First-principles data

rocksalt lead selenide (Fm-3m)
functional: GW (G0W0@LDA)
calculated minimum vertical band gap: 0.294 eV
measured: smallest direct gap 0.29 eV (rocksalt, 300 K, direct)

SiO2 (silica) (I4/mcm)
functional: PET-MAD-S 1.6+D3(BJ) (machine-learned potential)
lowest optical-branch frequency at the BZ center (negative for an imaginary mode): 218.1 cm^-1

In3GaSe4 (P3m1)
functional: PBEsol+D3(BJ)
remark: doubtful: it includes the strain energy of another functional's geometry
E_f: -0.43 eV atom⁻¹

cubic perovskite strontium titanate, -0.5% biaxial strain parallel to (001)
functional: HSE06 hybrid DFT
calculated E_g: 3.24 eV
measured: unstrained SrTiO3 (perovskite, Pm-3m): band gap 3.25 eV (indirect)

YIn2N3 (C2/c), -4.5% biaxial strain parallel to (001)
functional: PET-MAD-S 1.6 (machine-learned potential)
volume: 12.4 Å³/atom

WMoN2Br2 (P-6m2)
functional: MACE-MPA-0 (machine-learned potential)
E_f: 0.19 eV atom⁻¹

Sn2SSe3 (P-3m1), +3% biaxial strain in the (0001) plane
functional: PBE+D3(BJ)
volume: 25.3 Å³/atom

BaLaBi (I4/mmm)
functional: MACE-MPA-0 (machine-learned potential)
E_f: -0.78 eV atom⁻¹

MoTiN2 (P-6m2)
functional: GGA-PBEsol
volume: 9.5 Å³/atom

β-WB (Cmcm)
functional: DFT-LDA
DOS near E_F (about ±0.2 eV): 0.406 states/eV per atom
mean Fermi velocity ⟨v_F⟩: 6.592 10⁵ m/s

Hg4S2SeTe (P3m1), 40% unlike-species pairs, P3m1 ordering
functional: GGA-PBEsol
cell length a: 4.313 Å
c-axis length: 14.19 Å
crystallographic density D_x: 7.797 g/cm³
mean nearest-neighbour (NN) spacing: 2.598 Å

ScBi2FeO6 (R3)
functional: DFT-LDA
remark: not the ground state; doubtful
hole eff. mass (directional harmonic avg.): 3.335 m_0